* Ag1 C1 N1 O1 (No. 8): LDA (remark: doubtful: it includes the strain energy of another functional's geometry) ΔE vs. Cmcm order 23.96 meV atom⁻¹